{"formula": "rhombohedral Mn2GeRuO6", "sg": "#148", "xc": "r2SCAN+U", "remark": "the magnetic order is undecided", "net moment [μB per atom]": 0.00}
{"formula": "hexagonal KTe", "sg": "#189", "xc": "r2SCAN+rVV10", "net moment [μB per atom]": 0.00}
{"formula": "tetragonal CdFe2S4", "sg": "#113", "xc": "r²SCAN", "net moment [μB per atom]": 0.00}
{"formula": "CaCo4O5", "sg": "C2/c", "xc": "r2SCAN+U", "net moment [μB per atom]": 0.00}